Simulation summary

Formula, Symmetry, Case, Functional, Remark, Result, expt.
CoKF₃, P4/mmm, -, GGA-PBE, -, lattice parameter along the a axis 4.077 angstrom; lattice parameter c 8.287 angstrom; mass density 3.738 g/cc; mean nearest-neighbour distance 2.214 angstrom, "CoKF3 (perovskite, Pm-3m): density = 3.82 g/cm³"
CuO, Fm-3m, -, GGA-PBEsol, -, incompressibility 209 GPa, -
ordered Sn₀.₂₅Si₀.₇₅O₂, R3m, -, SevenNet-0 (machine-learned potential), -, softest optical mode frequency at q = 0 (negative if unstable) -197.8 1/cm, -
ZnNaP, P4/nmm, under uniaxial strain of +3% in the [001] direction, PBE+D3, -, volume per atom 18.7 Å³/atom, -
ScInSi₂O₇, C2, -, HSE, -, theoretical E_g^dir 5.243 eV, -
LaSb₂As₃, P6̄m2, +0.75% (101̄0) biaxial strain, LDA, -, volume per atom 25.5 Å³/atom, -
RuBiO₃, R3c, -, r²SCAN, doubtful: it includes the strain energy of another functional's geometry, formation energy per atom -1.04 eV atom⁻¹, -
Ti₂CaPbO₆, P4/mmm, under an applied pressure of 4.5 GPa, PET-OMat-S (machine-learned potential), -, volume per atom 11.8 Å³/atom, -